DFT results

We ran LDA on the (013) surface of HfNbB2 (Amm2) and found that its surface energy σ is 3.26 J/m^2. When ZnSb2O6 (zinc antimonate) (P4_2/mnm) is calculated with a learned potential, on slabs that it relaxed and DFT didn't, the weighted surface energy ⟨γ⟩ from the Wulff construction (slabs optimised with an ML potential, not with DFT) is 1.62 J/m^2, the surface area share of the dominant form in the equilibrium morphology (slabs relaxed by ML potential, not DFT) is 29 %, the flatness of the Wulff polyhedron based on surface slabs relaxed only with a machine-learned force field is 1, the Wulff shape elongation (MLIP-relaxed slabs, no DFT relaxation) is 1.22 and the sphericity of the equilibrium crystal shape from slabs relaxed with a machine-learning potential rather than DFT is 0.945.